- InGa3AsSb3 (R3m): LDA theoretical band gap 0.00 eV
- GaSe (P-6m2), Li substituting for Se (site 1 of 2), 1 in 16: r2SCAN+D3(BJ) largest spin moment on one atom 0.094 μB
- Ca2RhIn3 (R-3m), Zr_Ca, site fraction 1/8: vdW-DF-C09 density of states within about 0.4 eV of the Fermi level 0.584 states/eV per atom
- V2MoIr (Fm-3m), Zr_V, site fraction 1/16: HSE substitution energy 0.22 eV
- Ca4Zn3 (Fmmm): r²SCAN density of states within about 0.4 eV of the Fermi level 0.590 states/eV per atom
- LiAg3Ru2O6 (C2/m), (010) facet, 13.3 Å thick layer: r2SCAN+rVV10 work function 4.91 eV
- Zr2RuGe2 (P4/mbm): HSE theoretical band gap 0.00 eV
- Cs2SnBr4I2 (I4/mmm), I_Br (q = 0), 36-atom cell, μi = μi(pure element): r²SCAN formation energy 0.53 eV
- SrCuGe (P63/mmc), Sr_i (q = 0), 24 atoms per supercell: r2SCAN+SOC density of states within about 0.4 eV of the Fermi level 0.404 states/eV per atom
- BaCaMgZn (F-43m), Ca_Mg (q = 0), 32 atoms per supercell: r²SCAN mean outward shift of the defect site's first shell of neighbours 0.125 Å, largest shift of a host atom 0.168 Å
- Zr4SiC2P (P-6m2), (11-20) facet, 6.7 Å thick layer: r2SCAN+SOC density of states within about 0.2 eV of the Fermi level 0.506 states/eV per atom
- RbTaP2O8 (C2/m), Ta_i (q = 0), 36-atom cell, μi = μi(pure element): HSE formation energy 4.56 eV
- ScRh4 (I4/m): SCAN+rVV10 (remark: doubtful: it includes the strain energy of another functional's geometry) formation energy -0.46 eV per atom
- Pb3SnS4 (P21/m), neutral Pb vacancy (site 3 of 3), 32-atom cell, from the pure elements: GGA-PBEsol formation energy 1.50 eV
- SrAg2In5, (010)-cut slab, about 12 Å thick, orientation given in the ordered crystal's axes, with gallium in place of the outermost indium: GGA-PBEsol density of states within about 0.2 eV of the Fermi level 0.413 states/eV per atom
- dimagnesium germanide (P-62m), (10-10) facet, 6.2 Å thick layer: HSE work function 3.97 eV